Computed values

When interstitial H in amorphous Ga2O3 (180-atom sample no. 3) is calculated with HSE06 (relaxed in HSE06) + transition-state theory with r2SCAN prefactors (remark: a learned potential made the glass; the activation energy is too high, to judge by measurements), the activation energy of the defect's diffusivity (charge +1, 100 to 400 °C) is 0.88 eV and the log10 of the diffusivity's Arrhenius prefactor in cm²/s (charge +1, 100 to 400 °C) is -2.4.